Pt3V2 in I4/mmm | PBEsol | mean atomic volume 14.0 Å³/atom